DFT results

| Formula | Symmetry | Functional | Remark | Formation energy per atom [eV per atom] |
|---|---|---|---|---|
| Sc2InAlN4 | C2/m | optB88-vdW | doubtful: it includes the strain energy of another functional's geometry | -1.51 |
| ZnGa2SeS3 | Cm | SCAN+rVV10 | doubtful: it includes the strain energy of another functional's geometry | -0.83 |